{"compound": "YH3", "space_group": "P63, #173", "method": "r2SCAN", "heat of formation [eV atom⁻¹]": -0.7, "lab value": "YH3 (P-3c1): formation enthalpy = -64 kcal/mol, or -0.694 eV/atom (298.15 K)"}